Q: What does LDA give for SiS$_{2}$ (P6$_{3}$/mmc)?
A: The density of states within about 0.2 eV of the Fermi level is 0.174 states/eV per atom and the energy relative to the P6322 structure is 169.5 meV/atom.

Q: What does PBEsol give for Ru$_{4}$Co$_{2}$PtNi (Amm2)?
A: The density of states within about 0.2 eV of the Fermi level is 1.308 states/eV per atom, the spin polarisation near the Fermi level is 1.46 %, the shear modulus (Hill average) is 126.2 GPa, the Young's modulus (Hill average) is 330.3 GPa, the largest spin moment on one atom is 1.195 μB and the Poisson's ratio (Hill average) is 0.309.

Task: estimate the r2SCAN-L result for Sc$_{4}$SiGeTe$_{2}$ (P2/m).
Answer: density of states within about 0.2 eV of the Fermi level 0.147 states/eV per atom

Task: estimate the r2SCAN+SOC result for Zr$_{6}$PdSe$_{2}$ (P-62m).
Answer: density of states within about 0.2 eV of the Fermi level 0.513 states/eV per atom

Task: estimate the LDA result for BaGdS$_{2}$ (R-3m).
Answer: density of states within about 0.2 eV of the Fermi level 1.353 states/eV per atom, mean Fermi velocity 1.646 10⁵ m/s, spin polarisation near the Fermi level -77.11 % and largest spin moment on one atom 6.767 μB

Q: What does HSE06 give for Hf2MnIr2NiAl2 (P-4m2)?
A: The density of states within about 0.2 eV of the Fermi level is 0.257 states/eV per atom.

Q: What does HSE06 give for Nb$_{2}$Mo$_{5}$ (C2/m)?
A: The density of states within about 0.2 eV of the Fermi level is 0.418 states/eV per atom.

Q: What does AM05 give for WC-type RuB (-0.8% uniaxial strain along [11-20])?
A: The density of states within about 0.2 eV of the Fermi level is 0.276 states/eV per atom and the mean Fermi velocity is 6.595 10⁵ m/s.

Q: What does PBEsol give for TaNbN (P4/nmm)?
A: The density of states within about 0.2 eV of the Fermi level is 0.564 states/eV per atom, the shear modulus (Hill average) is 122.7 GPa, the Young's modulus (Hill average) is 320.6 GPa, the elastic constant C11 is 465.6 GPa, the elastic constant C12 is 183.8 GPa and the elastic constant C13 is 188.2 GPa.

Task: estimate the MVS result for Zr$_{4}$InBi (Cmmm) (+3% biaxial strain in the (100) plane).
Answer: density of states within about 0.2 eV of the Fermi level 0.569 states/eV per atom

Task: estimate the r2SCAN result for Tl$_{3}$GaAlSb$_{5}$ (Imm2).
Answer: density of states within about 0.2 eV of the Fermi level 0.039 states/eV per atom

Q: What does r2SCAN give for Nb$_{3}$Co$_{3}$GeSi$_{2}$ (P-6)?
A: The density of states within about 0.2 eV of the Fermi level is 0.637 states/eV per atom, the spin polarisation near the Fermi level is 14.88 % and the largest spin moment on one atom is 0.714 μB.